- Rb₃AgPb₂F₉ (P-3m1, no. 164): r²SCAN net magnetization 0.00 μ_B/atom
- TiTaO4 (Pc): r2SCAN+U net magnetization 0.17 μ_B/atom
- La₂RhSi₂ (C2/m, no. 12): r²SCAN net magnetization 0.00 μ_B/atom
- VO(S₂O₇)(SO₄) (P-1, no. 2): r2SCAN+rVV10 net magnetization 0.06 μ_B/atom
- LaEuAl2O6 (Imm2): r²SCAN net magnetization 0.60 μ_B/atom
- Na4MnGe2Se6 (C2): r²SCAN net magnetization 0.00 μ_B/atom
- AgSnGeO5 (C2/c): r²SCAN net magnetization 0.00 μ_B/atom
- MnNi6Ga5 (Cmmm): r²SCAN net magnetization 0.00 μ_B/atom
- Na₃In₃TcO₈ (R-3m, no. 166): r²SCAN net magnetization 0.00 μ_B/atom
- MoPt₉Zn₂ (P4/mmm, no. 123): r²SCAN net magnetization 0.03 μ_B/atom
- Np₃Te₄ (I-43d, no. 220): r2SCAN+rVV10 net magnetization 1.86 μ_B/atom
- Ca₆Mg₂P (Fm-3m, no. 225): r²SCAN net magnetization 0.07 μ_B/atom
- Gd7YO12 (I212121): r²SCAN net magnetization 0.35 μ_B/atom
- NaVCl₄ (C2/c, no. 15): r2SCAN+U+rVV10 net magnetization 0.33 μ_B/atom
- LaBi3Ni4O12 (P1): r2SCAN+U net magnetization 0.00 μ_B/atom
- Fr₂RuF₆ (P-3m1, no. 164): r²SCAN net magnetization 0.00 μ_B/atom
- RbCe(SO₄)₂·H₂O (P2₁/c, no. 14): r2SCAN+U net magnetization 0.07 μ_B/atom
- CaFeO(AsO4) (P212121): r2SCAN+U net magnetization 0.00 μ_B/atom
- La₇RhBr₁₂ (R-3, no. 148): r2SCAN+rVV10 net magnetization 0.06 μ_B/atom
- SrFeTa₂N₄ (Cmcm, no. 63): r²SCAN net magnetization 0.00 μ_B/atom
- LiCaPuF₈ (C2, no. 5): r²SCAN net magnetization 0.27 μ_B/atom
- cuprosklodowskite (CuU₂Si₂O₁₀(OH)₂·6H₂O): r²SCAN net magnetization 0.03 μ_B/atom
- Ba₃Fe₃O₈ (Amm2, no. 38): r2SCAN+U net magnetization 0.29 μ_B/atom
- zircon-type USiO₄: r2SCAN+U net magnetization 0.00 μ_B/atom